Computed values

intermetallic Ni4Rh4Ga (I4/mmm) by r²SCAN => mean atomic volume 12.4 Å³/atom
intermetallic Rh2ZnGa2 (P4/mbm) by r²SCAN => absorptive part of the interband relative permittivity at 3 eV 8.8, absorptive part of the interband relative permittivity at 5 eV 9.4